Simulation summary

When the (21-30) 180° domain wall in wurtzite AlN (an IDB* with a kink every 2½ cells, whose step moves those kinks, at -4% biaxial strain across the polar axis) is calculated with HSE06 on r2SCAN+rVV10 geometries (remark: not checked against measurements), the domain wall formation energy per unit area is 336.8 mJ/m² and the E_a for one-step motion of the whole domain wall, per unit area is 301.4 mJ/m². We ran DFT (PBEsol) on the 180° DW on (100) in o-HfO₂ (Pca21) (with the tetragonal pattern reversed and the polar layers in register, strained across the polar axis by 0% along a and +1.5% along b) (remark: not checked against measurements) and found that its domain wall formation energy per unit area is 291.5 mJ/m², its domain-wall propagation barrier for one step of the whole wall, O crossing the cation plane is 24.0 mJ/m² and its wall polarization change ΔP, with oxygen crossing the cation layer is 136.3 μC cm⁻². We ran HSE06 on r2SCAN+rVV10 geometries on the 180° DW on (010) in o-ZrO₂ (Pca21) (with the tetragonal pattern reversed and the polar layers in register, which is locally Pbca, at -3% biaxial strain across the polar axis) (remark: not checked against measurements) and found that its domain wall formation energy per unit area is -62.1 mJ/m² and its domain-wall propagation barrier for one step of the whole wall, O crossing the cation plane is 175.9 mJ/m². When the (11-20) 180° domain wall in wurtzite GaN (the armchair inversion boundary, at -3% biaxial strain across the polar axis) is calculated with r2SCAN+rVV10 (remark: not checked against measurements), the domain wall formation energy per unit area is 476.5 mJ/m², the E_a for one-step motion of the whole domain wall, per unit area is 407.4 mJ/m², the depinning field for rigid motion of the whole domain wall at 0 K is 32 MV/cm and the ΔP between the adjacent domains is 294.6 μC cm⁻². When the 180° DW on (010) in o-Hf₀.₅Zr₀.₅O₂ (Pca21) (with the tetragonal pattern reversed and the polar layers in register, which is locally Pbca, cations ordered in planes that alternate along c, at -3% biaxial strain across the polar axis) is calculated with DFT (PBEsol) (remark: not checked against measurements), the domain wall formation energy per unit area is -79.2 mJ/m², the domain-wall migration barrier for a one-step shift of the whole wall, with O staying in its cation tetrahedron is 379.9 mJ/m² and the change of P across the DW, with O remaining inside its cation tetrahedron is 127.9 μC cm⁻².